Ti2GaN MAX phase by DFT (r2SCAN) -> formation energy -1.33 eV per atom
LaRh (Cmcm) by r2SCAN+rVV10 -> formation energy -0.75 eV per atom [experiment: formation enthalpy -113 kJ/mol (298 K, high temperature calorimetry)]
rock-salt TaN by r2SCAN+rVV10 -> formation energy -1.05 eV per atom [experiment: TaN (phase not stated): formation enthalpy -58.2 kcal/mol (298 K)]
tetragonal CdIn2S4 (No. 82) by HSE06+D3 -> formation energy -0.71 eV per atom
Pb3TiO6 (R3) by r2SCAN+rVV10 -> formation energy -1.83 eV per atom
Ba2AcNbO6 (R-3) by DFT (r2SCAN) -> formation energy -3.25 eV per atom
rhombohedral BSe (No. 160) by r2SCAN+D4 -> formation energy -0.21 eV per atom
monoclinic InCl3 (No. 12) by r2SCAN+rVV10 -> formation energy -1.46 eV per atom [experiment: formation enthalpy -1.39 eV/atom (298 K)]
BeZnGa6As8 (F-43m) by DFT (r2SCAN) -> formation energy -0.34 eV per atom
cubic CeAs (No. 225) by DFT (PBE) -> formation energy -1.43 eV per atom [experiment: formation enthalpy -68.9 kcal/mol (NaCl structure)]
YSbI (C2/m) by r2SCAN+rVV10 -> formation energy -1.16 eV per atom
cubic CaAuBi by r2SCAN+rVV10 -> formation energy -0.79 eV per atom
hexagonal CsHf2N3 (No. 194) by r2SCAN+rVV10 -> formation energy -1.56 eV per atom
rhombohedral Ca2Zr3S8 (No. 166) by DFT (r2SCAN) -> formation energy -1.99 eV per atom
hexagonal BaLa2Cu6 (No. 191) by DFT (r2SCAN) -> formation energy -0.09 eV per atom
HfV2 (I41/amd), no spin by DFT (r2SCAN) -> formation energy 0.06 eV per atom
cubic HoAl2 (No. 227) by DFT (r2SCAN) -> formation energy -0.58 eV per atom
rhombohedral SrTiO3 (No. 167) by r2SCAN+rVV10 -> formation energy -3.53 eV per atom [experiment: SrTiO3 (cubic, Pm-3m): formation enthalpy -1670.7 kJ/mol (298 K)]
KLiCdO2 (C2/m) by DFT (r2SCAN) -> formation energy -1.49 eV per atom
monoclinic NpAsSe (No. 11) by DFT (r2SCAN) -> formation energy -1.51 eV per atom
orthorhombic LiSn2N3 (No. 36) by DFT (r2SCAN) -> formation energy -0.13 eV per atom
orthorhombic ErScIr2Ga4 (No. 38) by DFT (r2SCAN) -> formation energy -0.81 eV per atom
tetragonal Cs2PtI4 (No. 123) by r2SCAN+rVV10 -> formation energy -1.07 eV per atom
monoclinic SrSn3S4 (No. 8) by DFT (r2SCAN) -> formation energy -0.96 eV per atom
tetragonal BPSe2S2 (No. 81) by r2SCAN+rVV10 -> formation energy -0.24 eV per atom
tetragonal ThSiTe (No. 129) by r2SCAN+D4 -> formation energy -0.99 eV per atom
monoclinic Pd(NO3)2 (No. 14) by r2SCAN+rVV10 -> formation energy -0.35 eV per atom [experiment: Pd(NO3)2 (phase not stated): formation enthalpy -272 kJ/mol (298 K, anhydrous)]
Nd2O2(CN2) (P63/mmc) by DFT (r2SCAN) -> formation energy -2.28 eV per atom
hexagonal Rb3Cu3As2 (No. 186) by r2SCAN+rVV10 -> formation energy -0.29 eV per atom
monoclinic Th2TlC2Te2 (No. 12) by DFT (r2SCAN) -> formation energy -0.83 eV per atom
orthorhombic AgScTiS4 (No. 74) by r2SCAN+rVV10 -> formation energy -1.47 eV per atom
tetragonal CsSrNi4As4 (No. 123) by DFT (PBE) -> formation energy -0.52 eV per atom